Nb3Ru4Cu [I4/mmm, no. 139]
functional: DFT (PBEsol)
ΔEf: -0.21 eV atom⁻¹

Mg5STeSe3 [Cm, no. 8]
functional: DFT (r2SCAN)
ΔEf: -1.41 eV atom⁻¹

BaPtGaSn2 [I4mm, no. 107]
functional: rMS-RPBEl
ΔEf: -0.74 eV atom⁻¹

CaMgAuIn [Cmc21]
functional: DFT (PBEsol)
ΔEf: -0.59 eV atom⁻¹

ScCuSe2 [P3m1, no. 156]
functional: hybrid DFT (HSE06)
ΔEf: -1.33 eV atom⁻¹

ZnHg2S3 [P1, no. 1]
functional: rVV10
ΔEf: -0.37 eV atom⁻¹

VW2GeSi5 [I4mm, no. 107]
functional: DFT-LDA
remark: doubtful: it includes the strain energy of another functional's geometry
ΔEf: -0.40 eV atom⁻¹

Mg4Pd5Bi4 [R3m, no. 160]
functional: r2SCAN+SOC
remark: doubtful: it includes the strain energy of another functional's geometry
ΔEf: -0.45 eV atom⁻¹

AuZn5 [P-62m, no. 189]
functional: DFT (r2SCAN)
ΔEf: -0.12 eV atom⁻¹

Hf9TaNb2O3 [P-3m1, no. 164]
functional: LAK
remark: doubtful: it includes the strain energy of another functional's geometry
ΔEf: -1.09 eV atom⁻¹

LiCu2TaSe2S2 [P2, no. 3]
functional: DFT (PBEsol)
ΔEf: -0.73 eV atom⁻¹

PdCu19 [P4/mmm, no. 123]
functional: MS-PBEl
remark: doubtful: it includes the strain energy of another functional's geometry
ΔEf: -0.02 eV atom⁻¹

Fe2Cu4AlIn7 [C2]
functional: DFT (r2SCAN)
ΔEf: 0.07 eV atom⁻¹

ZrSn4S10 [C2/m], sheet, 1 layer
functional: rVV10
ΔEf: -0.62 eV atom⁻¹

Ni2Zn2Ge [P-3m1, no. 164]
functional: r2SCAN+rVV10
remark: doubtful: it includes the strain energy of another functional's geometry
ΔEf: -0.22 eV atom⁻¹

BiSbGa2O6 [Cm, no. 8]
functional: MACE-MPA-0 (machine-learned potential)
ΔEf: -1.69 eV atom⁻¹